Crystal	Symmetry	Case	Functional	Remark	Result
Ru5CoNi2	I4/mmm	at 16 GPa	LDA (VWN)	-	DOS within ~0.2 eV of EF 1.169 states/eV per atom; spin polarization around the Fermi energy -7.55 %; largest atomic spin magnetic moment 0.963 μB
Ti6NiAl	Pm-3	+1% biaxial strain in the (001) plane	LDA	-	DOS within ~0.2 eV of EF 1.324 states/eV per atom; energy difference ΔE with respect to the unstrained lattice 1.280 meV/atom; ⟨σ∥⟩ (tension positive) 2.308 GPa
rhombohedral Sc-Au-Cd compound Sc2Au2Cd3	R-3m, No. 166	-	PBEsol	-	DOS within ~0.2 eV of EF 0.438 states/eV per atom
rhombohedral tungsten gallium carbide (W2GaC)	R-3m, No. 166	-	PBEsol	-	DOS within ~0.2 eV of EF 0.863 states/eV per atom; mean magnitude of the group velocity on the Fermi surface 3.898 10⁵ m/s
trigonal V-Fe compound V2Fe	P-3m1, No. 164	-	MS2	-	DOS within ~0.2 eV of EF 0.406 states/eV per atom
L21 Co2SnV	-	-	HSE06	-	DOS within ~0.2 eV of EF 0.297 states/eV per atom; spin polarization around the Fermi energy 70.88 %; largest atomic spin magnetic moment 1.399 μB
trigonal Y-Pt-Pd-Ga compound Y2Pt3PdGa2	P3m1, No. 156	-	MS-B86bl	-	DOS within ~0.2 eV of EF 0.516 states/eV per atom
FePtPdCu	F-43m	-	PBEsol	-	DOS within ~0.2 eV of EF 0.680 states/eV per atom; mean magnitude of the group velocity on the Fermi surface 3.289 10⁵ m/s; spin polarization around the Fermi energy -70.11 %; largest atomic spin magnetic moment 3.200 μB
Hf3NbC2N2	R3m	on the lattice of Ti3NbC2N2	AM05	-	DOS within ~0.2 eV of EF 0.242 states/eV per atom
Cr2SbTe6	P-31m	-	SCAN+rVV10	-	DOS within ~0.2 eV of EF 0.466 states/eV per atom; spin polarization around the Fermi energy -0.53 %; largest atomic spin magnetic moment 3.032 μB
tetragonal Al2IrMn2PtRh2	P-4m2, No. 115	-	AM05	-	DOS within ~0.2 eV of EF 0.307 states/eV per atom; spin polarization around the Fermi energy 46.94 %; largest atomic spin magnetic moment 3.550 μB
MnIr4CuGa2	P4/mmm	-	LDA	not the ground state	DOS within ~0.2 eV of EF 0.635 states/eV per atom; spin polarization around the Fermi energy 51.24 %; largest atomic spin magnetic moment 2.805 μB